tungsten mononitride (Pm-3m, no. 221), O trapped at a vacancy of W; RPBE on rescaled r²SCAN geometries (remark: not checked against measurements; the lowest interstitial has a host atom off its site, which may take a high barrier to reach; in the undisturbed crystal it would dissolve less, bind to vacancies much more strongly and perhaps move faster); log10 of the vacancy concentration per host atom required to trap 50% of the O at 100 °C -33.4; log10 of the vacancy concentration per host atom required to trap 50% of the O at 400 °C -18.8; log10 of the vacancy concentration per host atom required to trap 50% of the O at 800 °C -12.0
amorphous 10:1:1 indium-gallium-zinc oxide, In atom (bonded to 5 O; 3.58 Å from the defect) at an O vacancy with one H 3.3 Å away (charge -1; as H on metal; the missing O was bonded to 2 Ga and 1 Zn; the metals nearest to the vacant site are Ga at 1.6 Å, In at 2.0 Å, Ga at 2.2 Å, Zn at 3.3 Å and In at 3.7 Å); LAK on r²SCAN geometries (remark: such values missed their lab check, which had only other elements; a learned potential made the glass; it may ionize in a larger cell; metals trap two of the electrons, and in HSE06 such forms are almost never as stable as charge +1; includes a lasting rearrangement of the glass); indium-115 quadrupolar coupling C_Q 89 MHz
a-InGaO (In:Ga = 3:1), In atom (bonded to 6 O; 3.89 Å from the defect) at an O vacancy holding two H (charge 0; as two H on metals; the missing O was bonded to 3 In and 1 Ga; nearest metals Ga at 2.1 Å, In at 2.2 Å, In at 2.2 Å, In at 2.3 Å and In at 3.6 Å); HSE06 on r²SCAN geometries (remark: such values missed their lab check, which had only other elements; a learned potential made the glass); indium-115 quadrupolar coupling C_Q 106 MHz
Mo(C$_{6}$H$_{6}$)$_{2}$ on Mo(321) with 1.2 preadsorbed C$_{6}$H$_{6}$ per nm², 1.67 nm² cell; optB88-vdW//rev-vdW-DF2 (remark: the same calculation in rev-vdW-DF2 missed its lab check on clean surfaces; an adsorbate's ring lies on the surface, and has nearly left its metal); adsorption energy, with more negative values meaning stronger binding -4.12 eV; adsorption energy difference from the bare surface (positive if weaker) 0.92 eV
attack of H$_{3}$PO$_{4}$(aq) that breaks the Si–N bond of SiF$_{3}$-NHSiH$_{3}$ (a cluster representing silicon nitride), 2 further explicit waters, etchant at 1 mol/L, associative path; LC-ωPBE-D3(BJ)/SMD//B3LYP-D4 (remark: this method missed its lab check; rough, as its top isn't a saddle; ωB97M-V's Si-N barriers are far below those from measured etch rates); Δ‡G at 25 °C (greatest increase from the reactants or any preceding local minimum, counting those off the path) 53.1 kJ mol⁻¹; log10 of the Eyring rate constant per bond (s⁻¹) at 25 °C and 1 M etchant 3.5
amorphous In-Ga oxide (In:Ga = 1:2), O atom (bonded to 1 In and 2 Ga; 3.93 Å from the defect) at interstitial H (charge -1; as H on metal; nearest metals In at 1.8 Å, In at 2.0 Å, Ga at 2.7 Å, Ga at 2.9 Å and Ga at 3.0 Å); r²SCAN (remark: not checked against measurements; a learned potential made the glass; usually not the lowest form at this charge; without the cell's charged background, about 0.2 eV higher per unit of positive charge; with the core hole its sign may differ); initial-state ΔBE(O 1s) vs. the O mean in the defect-free film -1.09 eV; initial-state ΔBE(O 1s) vs. the same atom without the defect -0.23 eV
amorphous 3:1:1 indium-gallium-zinc oxide, O atom (bonded to 2 In, 1 Ga and 1 Zn; 2.87 Å from the defect) at an O vacancy (charge 0; the missing O was bonded to 1 In and 2 Ga; nearest metals In at 1.5 Å, Ga at 1.6 Å, Ga at 2.4 Å, Zn at 2.7 Å and In at 3.4 Å); HSE06 on r²SCAN geometries (remark: such values missed their lab check; a learned potential made the glass); ¹⁷O QCC (C_Q) 3.40 MHz
reaction HfCp2Cl2* + H* → HfCpCl2* + CpH* on Hf/N-terminated HfN(100); rev-vdW-DF2 (remark: this method puts whole depositions too far uphill); reaction energy relative to isolated adsorbed species, without coadsorbate interactions -0.90 eV
CN adsorbed on Al/Cu-terminated θ-CuAl2(101); rev-vdW-DF2 (remark: this method missed its lab check); formation energy (gas-phase references: CH$_{4}$, NH$_{3}$, H$_{2}$) 2.38 eV
amorphous InGaZnO4 of low density (4.75 g/cm³), O atom (bonded to 1 Ga and 2 Zn; 3.82 Å from the defect) at interstitial H (charge -1; as a hydroxyl; nearest metals Zn at 2.6 Å, Zn at 2.7 Å, In at 3.0 Å, Ga at 3.5 Å and In at 3.8 Å); r²SCAN (remark: such values missed their lab check; a learned potential made the glass; the structure isn't a minimum in HSE06; metals trap two of the electrons, and in HSE06 such forms are almost never as stable as charge +1; includes a lasting rearrangement of the glass); ¹⁷O QCC (C_Q) 5.68 MHz; η (EFG) 0.36
4H-carborundum (P6$_{3}$mc, no. 186), W replacing C, 4H polytype, hexagonal (h) C site, charge +3, 1 unpaired electron, W relaxed off the site, like an interstitial beside a vacancy, no free-carrier scattering, 1e20 defects/cm³, averaged over directions; r²SCAN + T-matrix and Boltzmann transport (remark: this method missed its lab check on dopants that give free carriers; the defect's scattering is probably a little low; leaves out scattering by the defect's spin or reorientation); lattice thermal conductivity κ$_{L}$ at 300 K for a boundary mean free path of 20 nm 19.3 W/m·K; lattice thermal conductivity κ$_{L}$ at 300 K for a boundary mean free path of 100 nm 32.2 W/m·K; lattice thermal conductivity κ$_{L}$ at 300 K for a boundary mean free path of 1000 nm 43.0 W/m·K
m-zirconium oxide, complex formed by Si replacing Zr and Ge replacing Zr, charge -2, atom: Si with 4 O at 1.62 to 1.69 Å, part of the defect; PBEsol ΔSCF on r²SCAN geometries (remark: such values missed their lab check; the frozen core may make Si's shifts 10 to 20% too large); Si 2p BE shift referenced to the silicon-on-zirconium defect with charge 0 -0.72 eV